First-principles data

## LaYAl2O6 (space group R32), -1.5% biaxial strain in the (0001) plane, other dimensions held
PBE results
remark: without LO-TO splitting
maximum zone-center phonon frequency (no LO-TO splitting): 766 cm^-1

## TiCsICl2 (space group P4/mmm), uniaxial strain ∥ [100]: -2.25%
revPBE results
calculated bandgap: 0.00 eV

## ordered PdSi0.25Ge0.75 (space group I4mm)
PBE results
volume: 15.7 Å³/atom

## ZrMoTeO8 (space group P3m1)
r2SCAN results
remark: doubtful: it includes the strain energy of another functional's geometry
formation energy from the elements: -2.08 eV/atom

## cubic Laves phase Co2Lu (space group Fd-3m)
PBE results
net magnetic moment μ: 0.65 μ_B/atom

## SbB2As3 (space group P-3m1)
PBE+D3(BJ) results
formation energy from the elements: 0.23 eV/atom

## NbVC2 (space group P4/mmm), constrained to the ZrNbC2 lattice
PET-OMAD-S (machine-learned potential) results
elastic stiffness c44: 120.0 GPa
Poisson's ratio (Hill): 0.215
aggregate compressional wave velocity VP: 7.016 km/s
transverse sound velocity vt of the polycrystalline aggregate: 4.227 km/s
Debye temperature from elastic constants: 611.4 K

## ordered PtS1.4Se0.6 (space group P3m1), P3m1-ordered, unlike-pair fraction 30%
LDA results
remark: doubtful: it includes the strain energy of another functional's geometry
formation energy from the elements: -0.48 eV/atom

## MnNaP (space group P4/nmm), -1.5% (100) biaxial strain
PBEsol results
net magnetic moment μ: 0.42 μ_B/atom

## Al3NiRu4NbTi (space group Amm2)
LDA (VWN) results
mean density of states in a window of roughly ±0.2 eV centred on EF: 0.424 states/eV per atom

## ZnCd2S2Se (space group Imm2), -0.8% (010) biaxial strain
LDA results
E(ε) − E(0): 0.979 meV per atom
mean in-plane stress (negative in compression): -0.840 GPa

## SnGeSi2O8 (space group Pm), -0.75% biaxial strain in the (100) plane
SevenNet-l3i5 (machine-learned potential) results
E(ε) − E(0): 1.405 meV per atom
mean in-plane stress (negative in compression): -3.194 GPa